crystal; symmetry; method; ν of the strongest IR band [cm^-1]; infrared intensity I_IR of the strongest IR-active phonon [km/mol]; infrared intensity sum [km/mol]; maximum polar-mode LO frequency ω_LO [cm^-1]
monoclinic BaS2; C2/c; r²SCAN+rVV10 and r²SCAN; 165; 143; 469; 223